DFT results

HISS predicts that SrCa2Zn2 [Cmmm] has a calculated bandgap energy of 0.00 eV.

mBEEF gives Ba2Zn2SiSn [P-6m2] a density of states within about 0.2 eV of the Fermi energy of 0.251 states/eV per atom.